Computed values

We ran DFT-PBEsol on H_i× in Al2 In5 N2 P5 [Imm2, no. 44] (28-atom cell, μi = μi(pure element)) and found that its defect formation enthalpy ΔHf is 1.33 eV.

When a neutral In vacancy in Sr3InO [Pmma] (30-atom cell, from the pure elements) is calculated with DFT-HSE06 (remark: doubtful: it includes the strain energy of another functional's geometry), the defect formation enthalpy ΔHf is 1.21 eV.

We ran rVV10 on Pb_Ca× in calcium lead iodide (Ca2PbI6) [P-31m, no. 162] (27-atom cell, μi = μi(pure element)) and found that its defect formation enthalpy ΔHf is 3.02 eV.

We ran DFT-PBEsol on a neutral Ga vacancy in Sc2CuGa2 [P4/mbm] (30-atom cell, from the pure elements) and found that its defect formation enthalpy ΔHf is 2.05 eV.

When Rh_Ir× in intermetallic Ir2RhPt [P4/mmm, no. 123] (32-atom cell, μi = μi(pure element)) is calculated with BEEF-vdW (remark: doubtful: it includes the strain energy of another functional's geometry), the defect formation enthalpy ΔHf is -0.21 eV.

We ran SCAN on Va_Ge× (site 2 of 3) in barium magnesium aluminum germanide (Ba2MgAl3Ge4) [P-4m2, no. 115] (30-atom cell, μi = μi(pure element)) (remark: doubtful: it includes the strain energy of another functional's geometry) and found that its defect formation enthalpy ΔHf is 0.85 eV.

We ran vdW-DF-C09 on Va_Te× (site 3 of 5) in Pt4 Se5 Te5 Ti1 [P3m1, no. 156] (45-atom cell, μi = μi(pure element)) (remark: doubtful: it includes the strain energy of another functional's geometry) and found that its defect formation enthalpy ΔHf is 1.96 eV.

When Va_O× (site 2 of 3) in As2 Ba1 Ge1 O8 [C2/m, no. 12] (36-atom cell, μi = μi(pure element)) is calculated with r2SCAN+rVV10, the defect formation enthalpy ΔHf is 2.41 eV.

When Va_O× (site 2 of 2) in lithium iron titanium oxide (LiFeTi2O6) [R3, no. 146] (40-atom cell, μi = μi(pure element)) is calculated with DFT-PBEsol (remark: not the ground state), the defect formation enthalpy ΔHf is 3.46 eV.

We ran DFT-PBEsol on Va_Al× in δ-lithium aluminium oxide (40-atom cell, μi = μi(pure element)) and found that its defect formation enthalpy ΔHf is 11.84 eV.

We ran DFT-HSE06 on a neutral Cl vacancy (site 1 of 3) in Cs2AgCl3 [Pnma] (48-atom cell, from the pure elements) and found that its defect formation enthalpy ΔHf is 3.72 eV.

When As_In× (site 2 of 5) in As3 Ga1 In5 Sb3 [Cm, no. 8] (36-atom cell, μi = μi(pure element)) is calculated with DFT-PBEsol (remark: doubtful), the defect formation enthalpy ΔHf is 1.19 eV.